First-principles data

[HSE] α-quartz SiO2 (P3221), Zr on Si's site next to interstitial Na, charge 0, spin 1/2, about C1 symmetry, nucleus: Zr with 4 O at 1.97 to 2.06 Å, part of the defect and with the most spin (remark: hardly checked against measurements for such a metal; this charge is never the stable one; much of the isotropic part may be the PAW potential's error; the isotropic part is numerically unsure by about 3 MHz; the orbital term is left out, and may be large; the isotropic part lacks core polarization): ⁹¹Zr isotropic hyperfine coupling constant = -170 MHz
[r2SCAN on HSE06 geometries] ordered Hf0.5Zr0.5O2 (Pc, #7), Al_Zr-Ta_Hf, polar orthorhombic phase, Hf and Zr in alternate (001) planes, charge +1, spin 1/2, about C1 symmetry, nucleus: Zr with 7 O at 2.04 to 2.30 Å, 3.67 Å from the atom with the most spin (remark: hardly checked against measurements for such a metal; a lower, rearranged state exists; the isotropic part is numerically unsure by about 3 MHz; the isotropic part lacks core polarization; in a test radical the isotropic part was over 25% off the all-electron value): ⁹¹Zr isotropic hyperfine coupling constant = 3.41 MHz
[r2SCAN on HSE06 geometries] monoclinic ZrO2 (P21/c), N on O's site next to N on O's site, charge +2, spin 1, on the O site with 3 Zr at a mean 2.09 Å and the O site with 3 Zr at a mean 2.09 Å, about C1 symmetry, nucleus: Zr with 5 O at 2.03 to 2.17 Å and 2 N at 2.23 to 2.38 Å, 2.23 Å from the atom with the most spin (remark: the ground state is unsure; the isotropic part is numerically unsure by about 3 MHz; the isotropic part lacks core polarization; in a test radical the isotropic part was over 25% off the all-electron value): ⁹¹Zr isotropic hyperfine coupling constant = 12.0 MHz
[DD-PBE0 on HSE06 geometries] corundum (alumina), Cl_O-Zr_Al, charge 0, spin 1, about C1 symmetry, nucleus: Zr with 5 O at 2.11 to 2.31 Å and 1 Cl at 2.35 Å, part of the defect and with the most spin (remark: hardly checked against measurements for such a metal; the ground state is unsure; much of the isotropic part may be the PAW potential's error; the isotropic part is numerically unsure by about 3 MHz; the orbital term is left out, and may be large; the isotropic part lacks core polarization): ⁹¹Zr isotropic hyperfine coupling constant = 127 MHz